InSnF3 (space group P-3), against: Si by G0W0@r2SCAN → quasi-particle gap from single-shot GW 4.30 eV